Computed values

According to revPBE, VFe3N (P4/mmm) (remark: doubtful) has a density of states within about 0.4 eV of the Fermi level of 1.018 states/eV per atom, a spin polarisation near the Fermi level of -18.76 % and a largest spin moment on one atom of 2.386 μB.
At the LAK level, a neutral Zr vacancy in ZrTaC2 (P4/mmm) (32-atom cell) shows a density of states within about 0.4 eV of the Fermi level of 0.221 states/eV per atom.
At the DFT-PBEsol level, the point defect C_N in δ′-Ti2N (1 in 10) shows a density of states within about 0.4 eV of the Fermi level of 0.474 states/eV per atom.
According to optB88-vdW, the point defect V_As^0 in CoCdAs (P4/nmm) (24-atom cell) has a density of states within about 0.4 eV of the Fermi level of 0.733 states/eV per atom, a spin polarisation near the Fermi level of -1.26 %, a net spin moment of the cell of 4.015 μB and a largest spin moment on one atom of 0.572 μB.
According to DFT-PBEsol, the point defect Ir_Ru in TaRu2Al (P4/mmm) (1 in 16) has a density of states within about 0.4 eV of the Fermi level of 0.316 states/eV per atom.
According to DFT-PBE, the point defect Hf_Fe in bcc Fe (6.25% Hf) has a density of states within about 0.4 eV of the Fermi level of 0.889 states/eV per atom, a spin polarisation near the Fermi level of 13.75 %, a net spin moment of the cell of 32.02 μB and a largest spin moment on one atom of 2.358 μB.
According to DFT-r2SCAN, TiW2HfSi4 (Pmm2) has a density of states within about 0.4 eV of the Fermi level of 0.460 states/eV per atom.
At the DFT-r2SCAN level, the point defect H_i^0 in Li7Mg (P-6m2) (48-atom cell) shows a density of states within about 0.4 eV of the Fermi level of 0.400 states/eV per atom.